First-principles data

Calculations on CuMnV2S7 (space group C2) with vdW-DF-C09 yield an electronic density of states near the Fermi level (within about 0.4 eV) of 0.544 states/eV per atom, a spin polarization near E_F of 8.30 % and a largest local spin magnetic moment μ_spin of 2.994 μB. With PBEsol, we obtain for Ni15Al4Ge (space group P4/mmm) (+2.25% shear, axes [110] and [001]) (remark: doubtful) an electronic density of states near the Fermi level (within about 0.4 eV) of 0.814 states/eV per atom and a spin polarization near E_F of -23.91 %. With LDA, we obtain for Mo3ReS8 (space group Imm2) (under uniaxial strain of -1.2% in the [100] direction) an electronic density of states near the Fermi level (within about 0.4 eV) of 0.225 states/eV per atom, a strain energy of 1.504 meV atom⁻¹ and an axial stress under uniaxial loading (tensile positive) of -2.554 GPa. With LAK, we obtain for W3TiSe5Te3 (space group P3m1) an electronic density of states near the Fermi level (within about 0.4 eV) of 0.244 states/eV per atom. Calculations on Hf2Mo5N7 (space group C2/m) with RPBE yield an electronic density of states near the Fermi level (within about 0.4 eV) of 0.486 states/eV per atom. With PBEsol, we obtain for Ti2GeSi3 (space group C222) ([001] axis strained by +1.5%, remaining dimensions unchanged) (remark: doubtful: the average over energy may be far from the value at the Fermi level itself, and can even change the other way) an electronic density of states near the Fermi level (within about 0.4 eV) of 0.371 states/eV per atom. With PBEsol, we obtain for Ru2Co2NiSi10 (space group R3m) ((0001) biaxial strain, ε = +2%) an electronic density of states near the Fermi level (within about 0.4 eV) of 0.384 states/eV per atom, a strain energy of 9.607 meV atom⁻¹ and a half-trace of the in-plane stress tensor (compression negative) of 5.161 GPa. With PBEsol, we obtain for Ta4AlC3 (space group P6_3/mmc) (under biaxial strain of +2.4% in the (0001) plane, other dimensions fixed) an electronic density of states near the Fermi level (within about 0.4 eV) of 0.302 states/eV per atom, a strain energy of 26.73 meV atom⁻¹ and a half-trace of the in-plane stress tensor (compression negative) of 13.52 GPa. With r2SCAN, we obtain for Ti4S3SeTe4 (space group P3m1) an electronic density of states near the Fermi level (within about 0.4 eV) of 0.358 states/eV per atom. Calculations on pyrite IrO2 with PBEsol (remark: doubtful) yield an electronic density of states near the Fermi level (within about 0.4 eV) of 0.608 states/eV per atom. Calculations on Co7PtPd6 (space group P4/mmm) (pressure: 16 GPa) with PBEsol yield an electronic density of states near the Fermi level (within about 0.4 eV) of 1.157 states/eV per atom, a spin polarization near E_F of -65.82 % and a largest local spin magnetic moment μ_spin of 1.789 μB. Calculations on Hf2Ni3Si4 (space group Cmce) ((001) biaxial strain, ε = +2%) with PBEsol yield an electronic density of states near the Fermi level (within about 0.4 eV) of 0.410 states/eV per atom, a strain energy of 10.98 meV atom⁻¹ and a half-trace of the in-plane stress tensor (compression negative) of 6.420 GPa.